{"formula": "F-modified Mo(100) (7.6 F nm⁻² added to the bare surface)", "case": "recoil ejection of MoF from the surface, MoF with its shared ligands kicked outward normal to the surface, its Mo bonded to 9 surface Mo and 1 surface F atoms, its F atoms making 1 bonds to surface Mo, Mo 1.52 Å under the uppermost atom, 0.79 nm², 0 K", "xc": "DFT-r2SCAN", "remark": "this method missed its lab check on differences between elements' cohesive energies", "energy to remove a neutral MoF fragment to infinity without any relaxation [eV]": 7.80}
{"formula": "(1̄11) surface of monoclinic HfO₂, originally clean, then Cl-substituted (O replaced by 2 Cl, 5.3 per nm²)", "case": "recoil ejection of HfCl2 from the surface, whole HfCl₂ group kicked away from the surface along its normal, ligands shared with neighbours included, 4 Hf-O and 2 Cl-Hf surface bonds, Hf 5.73 Å below the topmost atom, 1.31 nm² slab cell at 0 K", "xc": "DFT-r2SCAN", "remark": "not checked against measurements", "energy to remove a neutral HfCl₂ fragment to infinity without any relaxation [eV]": 18.16}
{"formula": "O-modified Al(111) (7.3 O nm⁻² added to the bare surface)", "case": "recoil ejection of Al from the surface, 0 K, 0.83 nm² cell, Al kicked outward along the normal, 8 Al-Al and 2 Al-O bonds to the surface, 0.70 Å below the topmost atom", "xc": "r2SCAN+rVV10 on r2SCAN geometries", "remark": "the same calculation in r2SCAN missed its lab check on differences between elements' cohesive energies", "ΔE for removal of neutral Al to infinity (all atoms frozen) [eV]": 6.53}
{"formula": "fluorinated MgO(111), with 13.1 bridging F per nm²", "case": "recoil ejection of O from the surface, T = 0 K, cell area A = 0.91 nm², outward recoil ⊥ surface, O bound to 6 substrate Mg atoms, height −2.18 Å relative to the topmost atom", "xc": "RPBE on r2SCAN geometries", "remark": "not checked against measurements", "ΔE for removal of neutral O to infinity (all atoms frozen) [eV]": 9.21}
{"formula": "TiN(111), with a full layer of O in the places of the next N", "case": "recoil ejection of N from the surface, kick along the outward normal to the N atom, which has 6 N-Ti bonds to the surface and lies 2.18 Å below the highest atom, 0.93 nm² cell at 0 K", "xc": "PBEsol on r2SCAN geometries", "remark": "not checked against measurements", "ΔE for removal of neutral N to infinity (all atoms frozen) [eV]": 8.66}
{"formula": "initially bare Si(100), with buckled dimers (p(2×2)), then modified (added HCl: 6.8 per nm²)", "case": "recoil ejection of Cl from the surface, kick along the outward normal to the Cl atom, which has 1 Cl-Si bond to the surface and is outermost, 1.18 nm² cell at 0 K", "xc": "r2SCAN+rVV10 on r2SCAN geometries", "remark": "the same calculation in r2SCAN missed its lab check on differences between elements' cohesive energies", "ΔE for removal of neutral Cl to infinity (all atoms frozen) [eV]": 4.53}
{"formula": "slab of Si₀.₅Ge₀.₅(100)-(2×1) with one H at each end of every surface dimer", "case": "recoil ejection of GeH from the surface, whole GeH group kicked along the outward surface normal, 3 Ge–Si bonds to the surface, group's Ge atom 1.49 Å below the topmost atom, 1.22 nm² cell, 0 K", "xc": "PBEsol on r2SCAN geometries", "remark": "not checked against measurements", "energy to remove a neutral GeH fragment to infinity without any relaxation [eV]": 6.52}
{"formula": "hydroxylated α-phase Al₂O₃(0001) bearing 15.3 μ-OH per nm²", "case": "recoil ejection of H from the surface, PKA: outermost H with 1 H–O bond to the surface, direction: outward normal, cell: 1.37 nm², temperature: 0 K", "xc": "HSE06 on r2SCAN geometries", "remark": "not checked against measurements", "ΔE for removal of neutral H to infinity (all atoms frozen) [eV]": 5.06}
{"formula": "Cl-substituted α-quartz SiO₂(0001) (9.7 geminal silanols nm⁻² before, 0.7 nm⁻² OH → Cl)", "case": "recoil ejection of SiCl(OH) from the surface, whole SiCl(OH) group kicked along the outward surface normal, 2 Si–O bonds to the surface, group's Si atom 1.60 Å below the topmost atom, 1.44 nm² cell, 0 K", "xc": "r2SCAN+rVV10 on r2SCAN geometries", "remark": "not checked against measurements", "energy to remove a neutral SiCl(OH) fragment to infinity without any relaxation [eV]": 11.37}
{"formula": "initially bare Cu(111), then modified (added H: 6.1 per nm²)", "case": "recoil ejection of Cu from the surface, kick along the outward normal to the Cu atom, which has 9 Cu-Cu and 2 Cu-H bonds to the surface and lies 0.94 Å below the highest atom, 0.66 nm² cell at 0 K", "xc": "r2SCAN+rVV10 on r2SCAN geometries", "remark": "the same calculation in r2SCAN missed its lab check on differences between elements' cohesive energies", "ΔE for removal of neutral Cu to infinity (all atoms frozen) [eV]": 5.31}
{"formula": "(101̄0) surface of β-phase Si₃N₄, originally clean, then O-substituted (2 N replaced by 3 O, 0.8 per nm²)", "case": "recoil ejection of O from the surface, outermost O atom with 2 O-Si bonds to the surface, recoil along the outward surface normal, 1.32 nm² cell, 0 K", "xc": "DFT-r2SCAN", "remark": "not checked against measurements", "ΔE for removal of neutral O to infinity (all atoms frozen) [eV]": 8.38}
{"formula": "(101̄0) surface of AlN with one NH₂ bonded to each surface Al and one H bonded to each surface N", "case": "recoil ejection of Al(NH2) from the surface, whole Al(NH₂) group kicked along the outward surface normal, 3 Al–N bonds to the surface, group's Al atom 2.49 Å below the topmost atom, 0.93 nm² cell, 0 K", "xc": "HSE06 on r2SCAN geometries", "remark": "not checked against measurements", "energy to remove a neutral Al(NH₂) fragment to infinity without any relaxation [eV]": 9.59}
{"formula": "chlorine-modified germanium (100) (starting surface: clean, p(2×2) asymmetric dimers, amount added: 4.7 atoms/nm²)", "case": "recoil ejection of Cl from the surface, PKA: outermost Cl with 1 Cl–Ge bond to the surface, direction: outward normal, cell: 1.28 nm², temperature: 0 K", "xc": "RPBE on r2SCAN geometries", "remark": "the same calculation in r2SCAN missed its lab check on differences between elements' cohesive energies", "ΔE for removal of neutral Cl to infinity (all atoms frozen) [eV]": 3.28}